Simulation summary

Formula & Space group & Case & Method & Result \\
\hline
Bi4S3Te3 & - & freestanding sheet, +2% uniaxial strain in its plane, at right angles to a shortest lattice vector & LDA & hole eff. mass (directional harmonic avg.) 0.659 m₀ \\
Si4GeC3 & P-43m, #215 & +1% uniaxial strain along [111] & SevenNet-l3i5 (machine-learned potential) & strain energy 0.913 meV/atom; applied uniaxial stress (σ > 0 for tension) 2.289 GPa \\
MgHg3Zn2S6 & P3m1, #156 & - & PBE & mass density 5.483 g/cm^3; avg. NN distance r_NN 2.453 Å; a 4.064 Å; unit-cell edge length c 20.10 Å; mean Mg-site bond distance (CN = 4) 2.468 Å \\
Hg3Zn5S8 & Pm, #6 & - & PET-OMAD-S (machine-learned potential) & compression modulus 68 GPa \\